Computed values

Calculations on Sr2SiSe5 (Cm) (fixed Ba2SiSe5 cell) with DFT (PBEsol) (remark: without LO-TO splitting) yield a top zone-centre optical mode of 443 cm⁻¹. Calculations on FeCo2NiN (P4/mmm) with DFT (r2SCAN) yield a cell volume per atom of 10.3 Å^3/atom. Calculations on SnZn4Se5 (Imm2) (ε_biax = -0.5% in the (001) plane) with hybrid DFT (HSE06) yield a theoretical band-gap energy of 1.40 eV. Calculations on Co7In (Fm-3m) with PBEsol+SOC yield a theoretical band-gap energy of 0.00 eV.